Computed values

When La2PBr2 [P-3m1, #164] (r2SCAN structure) is calculated with PBEsol + Boltzmann transport with a constant mean free path (remark: the same calculation in r2SCAN missed its lab check; without dispersion, so weakly bound layers or chains may lie too far apart; so anisotropic that a polycrystal's value can lie far from the mean; numerically unsure, as it hardly conducts in one direction), the apparent carrier conc. n_Hall at 295 K (from magnitude of avg. RH) is 1.04 ×10²² cm⁻³. We ran HSE06 + Boltzmann transport with a constant mean free path on CdAu3 [Pm-3m, #221] (r2SCAN structure) (remark: the same calculation in r2SCAN missed its lab check) and found that its apparent carrier conc. n_Hall at 295 K (from magnitude of avg. RH) is 10.7 ×10²² cm⁻³ and its Hall mobility μH at 295 K per nanometer of mean free path is 0.659 cm²/(V s). We ran PBEsol + Boltzmann transport with a constant mean free path on GaNiLu [Pnma, #62] (r2SCAN structure, axes b < a < c) (remark: the same calculation in r2SCAN missed its lab check; so anisotropic that a polycrystal's value can lie far from the mean) and found that its apparent carrier conc. n_Hall at 295 K (from magnitude of avg. RH) is 4.51 ×10²² cm⁻³ and its Hall mobility μH at 295 K per nanometer of mean free path is 0.979 cm²/(V s). We ran HSE06 + Boltzmann transport with a constant mean free path on Ni2Hf3Si3 [Cmcm, #63] (r2SCAN structure, axes a < b < c) (remark: the same calculation in r2SCAN missed its lab check) and found that its apparent carrier conc. n_Hall at 295 K (from magnitude of avg. RH) is 2.38 ×10²² cm⁻³ and its Hall mobility μH at 295 K per nanometer of mean free path is 1.41 cm²/(V s). When C15 Be2Ta (r2SCAN structure) is calculated with PBEsol + Boltzmann transport with a constant mean free path (remark: the same calculation in r2SCAN missed its lab check; the mean Hall coefficient's sign depends on the scattering that is assumed), the apparent carrier conc. n_Hall at 295 K (from magnitude of avg. RH) is 17.5 ×10²² cm⁻³ and the Hall mobility μH at 295 K per nanometer of mean free path is 0.225 cm²/(V s). When LuRuB2 [Pnma] (r2SCAN structure, axes b < a < c) is calculated with HSE06 + Boltzmann transport with a constant mean free path (remark: the same calculation in r2SCAN missed its lab check), the apparent carrier conc. n_Hall at 295 K (from magnitude of avg. RH) is 1.12 ×10²² cm⁻³ and the Hall mobility μH at 295 K per nanometer of mean free path is 2.19 cm²/(V s). When Sr3Ge2N2 [P21/m, #11] (r2SCAN structure, axes b < a < c) is calculated with PBEsol + Boltzmann transport with a constant mean free path (remark: the same calculation in r2SCAN missed its lab check; so anisotropic that a polycrystal's value can lie far from the mean; numerically unsure, as it hardly conducts in one direction), the apparent carrier conc. n_Hall at 295 K (from magnitude of avg. RH) is 3.41 ×10²² cm⁻³. We ran LAK + Boltzmann transport with a constant mean free path on InAuY [P-62m, #189] (r2SCAN structure) (remark: the same calculation in r2SCAN missed its lab check; so anisotropic that a polycrystal's value can lie far from the mean) and found that its apparent carrier conc. n_Hall at 295 K (from magnitude of avg. RH) is 0.337 ×10²² cm⁻³. When In3Pd2 [P-3m1, #164] (r2SCAN structure) is calculated with PBEsol + Boltzmann transport with a constant mean free path (remark: the same calculation in r2SCAN missed its lab check), the apparent carrier conc. n_Hall at 295 K (from magnitude of avg. RH) is 2.58 ×10²² cm⁻³ and the Hall mobility μH at 295 K per nanometer of mean free path is 1.64 cm²/(V s). We ran r2SCAN + Boltzmann transport with a constant mean free path on MgY2Ge2 [P4/mbm, #127] (r2SCAN structure) (remark: this method missed its lab check; the bands' parts of the mean Hall coefficient nearly cancel, so unequal scattering could change even its sign) and found that its apparent carrier conc. n_Hall at 295 K (from magnitude of avg. RH) is 1.58 ×10²² cm⁻³ and its Hall mobility μH at 295 K per nanometer of mean free path is 1.12 cm²/(V s). We ran r2SCAN + Boltzmann transport with a constant mean free path on CuMg4Y [Cmmm, #65] (r2SCAN structure, axes c < a < b) (remark: this method missed its lab check; the bands' parts of the mean Hall coefficient nearly cancel, so unequal scattering could change even its sign; so anisotropic that a polycrystal's value can lie far from the mean) and found that its apparent carrier conc. n_Hall at 295 K (from magnitude of avg. RH) is 4.67 ×10²² cm⁻³ and its Hall mobility μH at 295 K per nanometer of mean free path is 0.663 cm²/(V s). When Ni2In3 [P-3m1] (r2SCAN structure) is calculated with LAK + Boltzmann transport with a constant mean free path (remark: the same calculation in r2SCAN missed its lab check), the apparent carrier conc. n_Hall at 295 K (from magnitude of avg. RH) is 2.45 ×10²² cm⁻³ and the Hall mobility μH at 295 K per nanometer of mean free path is 1.66 cm²/(V s). When BaOs4Sb12 [Im-3] (r2SCAN structure) is calculated with r2SCAN with spin–orbit coupling + Boltzmann transport with a constant mean free path (remark: the same calculation in r2SCAN missed its lab check), the apparent carrier conc. n_Hall at 295 K (from magnitude of avg. RH) is 1.97 ×10²² cm⁻³ and the Hall mobility μH at 295 K per nanometer of mean free path is 0.812 cm²/(V s). We ran HSE06 + Boltzmann transport with a constant mean free path on InTi2N MAX phase (r2SCAN structure) (remark: the same calculation in r2SCAN missed its lab check) and found that its apparent carrier conc. n_Hall at 295 K (from magnitude of avg. RH) is 1.67 ×10²² cm⁻³ and its Hall mobility μH at 295 K per nanometer of mean free path is 2.21 cm²/(V s). We ran HSE06 + Boltzmann transport with a constant mean free path on Ru3Y2Ge5 [Ibam, #72] (r2SCAN structure, axes c < a < b) (remark: the same calculation in r2SCAN missed its lab check; this method found a gap on its coarse mesh, which may be false; the mean Hall coefficient's sign depends on the scattering that is assumed; so anisotropic that a polycrystal's value can lie far from the mean) and found that its apparent carrier conc. n_Hall at 295 K (from magnitude of avg. RH) is 0.364 ×10²² cm⁻³ and its Hall mobility μH at 295 K per nanometer of mean free path is 2.02 cm²/(V s). When antiperovskite InTi3C [Pm-3m, #221] (r2SCAN structure) is calculated with PBEsol + Boltzmann transport with a constant mean free path (remark: the same calculation in r2SCAN missed its lab check), the apparent carrier conc. n_Hall at 295 K (from magnitude of avg. RH) is 2.89 ×10²² cm⁻³ and the Hall mobility μH at 295 K per nanometer of mean free path is 1.31 cm²/(V s). When Ti3LiS6 [P-3m1, #164] (r2SCAN structure) is calculated with PBEsol + Boltzmann transport with a constant mean free path (remark: the same calculation in r2SCAN missed its lab check; without dispersion, so weakly bound layers or chains may lie too far apart; so anisotropic that a polycrystal's value can lie far from the mean; numerically unsure, as it hardly conducts in one direction), the apparent carrier conc. n_Hall at 295 K (from magnitude of avg. RH) is 0.773 ×10²² cm⁻³. We ran HSE06 + Boltzmann transport with a constant mean free path on In7SrK2 [Cmcm, #63] (r2SCAN structure, axes a < b < c) (remark: the same calculation in r2SCAN missed its lab check) and found that its apparent carrier conc. n_Hall at 295 K (from magnitude of avg. RH) is 1.01 ×10²² cm⁻³ and its Hall mobility μH at 295 K per nanometer of mean free path is 1.44 cm²/(V s). When Ga2Ni6Y3 [Im-3m, #229] (r2SCAN structure) is calculated with r2SCAN with spin–orbit coupling + Boltzmann transport with a constant mean free path (remark: the same calculation in r2SCAN missed its lab check), the apparent carrier conc. n_Hall at 295 K (from magnitude of avg. RH) is 13.6 ×10²² cm⁻³ and the Hall mobility μH at 295 K per nanometer of mean free path is 0.179 cm²/(V s). When AgTe3 [Im-3m, #229] (r2SCAN structure) is calculated with PBEsol + Boltzmann transport with a constant mean free path (remark: the same calculation in r2SCAN missed its lab check; without dispersion, so weakly bound layers or chains may lie too far apart; the lattice has imaginary phonons at 295 K in one or more functionals), the apparent carrier conc. n_Hall at 295 K (from magnitude of avg. RH) is 8.52 ×10²² cm⁻³ and the Hall mobility μH at 295 K per nanometer of mean free path is 0.632 cm²/(V s). When Nb3B4 [Immm] (r2SCAN structure, axes a < b < c) is calculated with r2SCAN + Boltzmann transport with a constant mean free path (remark: this method missed its lab check), the apparent carrier conc. n_Hall at 295 K (from magnitude of avg. RH) is 4.76 ×10²² cm⁻³ and the Hall mobility μH at 295 K per nanometer of mean free path is 1.25 cm²/(V s). We ran LAK + Boltzmann transport with a constant mean free path on YRuSi [Pnma] (r2SCAN structure, axes b < a < c) (remark: the same calculation in r2SCAN missed its lab check; so anisotropic that a polycrystal's value can lie far from the mean) and found that its apparent carrier conc. n_Hall at 295 K (from magnitude of avg. RH) is 0.939 ×10²² cm⁻³ and its Hall mobility μH at 295 K per nanometer of mean free path is 3.87 cm²/(V s). When Tl3Ca [Pm-3m, #221] (r2SCAN structure) is calculated with LAK + Boltzmann transport with a constant mean free path (remark: the same calculation in r2SCAN missed its lab check), the apparent carrier conc. n_Hall at 295 K (from magnitude of avg. RH) is 4.79 ×10²² cm⁻³ and the Hall mobility μH at 295 K per nanometer of mean free path is 1.30 cm²/(V s). When Ta4N5 [I4/m] (r2SCAN structure) is calculated with PBEsol + Boltzmann transport with a constant mean free path (remark: the same calculation in r2SCAN missed its lab check; so anisotropic that a polycrystal's value can lie far from the mean), the apparent carrier conc. n_Hall at 295 K (from magnitude of avg. RH) is 1.15 ×10²² cm⁻³. When Nb [Im-3m] (r2SCAN structure) is calculated with PBEsol + Boltzmann transport with a constant mean free path (remark: the same calculation in r2SCAN missed its lab check), the apparent carrier conc. n_Hall at 295 K (from magnitude of avg. RH) is 6.54 ×10²² cm⁻³ and the Hall mobility μH at 295 K per nanometer of mean free path is 2.43 cm²/(V s). We ran LAK + Boltzmann transport with a constant mean free path on cubic dititanium carbide (r2SCAN structure) (remark: the same calculation in r2SCAN missed its lab check) and found that its apparent carrier conc. n_Hall at 295 K (from magnitude of avg. RH) is 1.23 ×10²² cm⁻³ and its Hall mobility μH at 295 K per nanometer of mean free path is 1.99 cm²/(V s). We ran LAK + Boltzmann transport with a constant mean free path on SnNi2Li [Fm-3m, #225] (r2SCAN structure) (remark: the same calculation in r2SCAN missed its lab check; the lattice has imaginary phonons at 295 K in one or more functionals) and found that its apparent carrier conc. n_Hall at 295 K (from magnitude of avg. RH) is 53.5 ×10²² cm⁻³ and its Hall mobility μH at 295 K per nanometer of mean free path is 0.158 cm²/(V s). We ran r2SCAN with spin–orbit coupling + Boltzmann transport with a constant mean free path on niobium triselenide (NbSe3) [P21/m, #11] (r2SCAN structure, axes b < a < c) (remark: the same calculation in r2SCAN missed its lab check; without dispersion, so weakly bound layers or chains may lie too far apart; so anisotropic that a polycrystal's value can lie far from the mean; numerically unsure, as it hardly conducts in one direction) and found that its apparent carrier conc. n_Hall at 295 K (from magnitude of avg. RH) is 0.0956 ×10²² cm⁻³. When Hf2CoP [P21/m] (r2SCAN structure, axes b < a < c) is calculated with PBEsol + Boltzmann transport with a constant mean free path (remark: the same calculation in r2SCAN missed its lab check), the apparent carrier conc. n_Hall at 295 K (from magnitude of avg. RH) is 12.3 ×10²² cm⁻³ and the Hall mobility μH at 295 K per nanometer of mean free path is 0.346 cm²/(V s). When Ni4LaSi [Cmmm, #65] (r2SCAN structure, axes c < a < b) is calculated with HSE06 + Boltzmann transport with a constant mean free path (remark: the same calculation in r2SCAN missed its lab check), the apparent carrier conc. n_Hall at 295 K (from magnitude of avg. RH) is 4.18 ×10²² cm⁻³ and the Hall mobility μH at 295 K per nanometer of mean free path is 1.10 cm²/(V s). We ran r2SCAN with spin–orbit coupling + Boltzmann transport with a constant mean free path on ZrGa2 [Cmmm] (r2SCAN structure, axes a < c < b) (remark: the same calculation in r2SCAN missed its lab check) and found that its apparent carrier conc. n_Hall at 295 K (from magnitude of avg. RH) is 1.54 ×10²² cm⁻³ and its Hall mobility μH at 295 K per nanometer of mean free path is 2.21 cm²/(V s). We ran r2SCAN with spin–orbit coupling + Boltzmann transport with a constant mean free path on B19 IrW (r2SCAN structure, axes b < a < c) (remark: the same calculation in r2SCAN missed its lab check) and found that its apparent carrier conc. n_Hall at 295 K (from magnitude of avg. RH) is 4.55 ×10²² cm⁻³ and its Hall mobility μH at 295 K per nanometer of mean free path is 1.62 cm²/(V s).